Calculated properties

- [Hf(HO2)2(O2)(OH)2]²⁻(aq), distorted pentagonal bipyramidal, singlet, ligand bound by 4 O and 1 OH, protonated at O and coordinated O; ligand, in any protonation state: peroxide: ωB97M-V/SMD//B3LYP-D4 with no outer waters lowest Wiberg bond order from Hf to the ligand's O 0.51, highest Wiberg bond order from Hf to the ligand's O 0.63, Wiberg bond order from Hf to the ligand's OH 0.21, lowest Hf–hydroxide bond order (Wiberg) 0.57, maximum Hf–OH Wiberg bond index 0.70
- [Hf(CO3)(OH)2(H2O)3]⁰(aq), pentagonal bipyramidal, singlet, ligand bound by 2 O; ligand, in any protonation state: carbonate: ωB97M-V/SMD//B3LYP-D4 with no outer waters lowest Wiberg bond order from Hf to the ligand's O 0.48, highest Wiberg bond order from Hf to the ligand's O 0.49, lowest Hf–hydroxide bond order (Wiberg) 0.81, maximum Hf–OH Wiberg bond index 0.82, lowest Wiberg index between hafnium and an aqua ligand 0.31, max. WBI(Hf–OH2) 0.35